Computed values

compound & space group & case & theory & electronic density of states near the Fermi level (within about 0.2 eV) [states/eV per atom] & Fermi velocity averaged over the Fermi surface [10⁵ m/s] & spin polarization near the Fermi level [%] & maximum site-projected spin moment [μ_B] & total energy per atom referenced to zero strain [meV/atom] & shear stress [GPa] \\
\hline
ordered MnS$_{0.5}$Te$_{0.5}$ & R3m & strained +0.75% in shear between [0001] and [11$\bar{2}$0] & DFT-PBE & 0.533 & 1.783 & -48.75 & 4.346 & 0.052 & 0.082 \\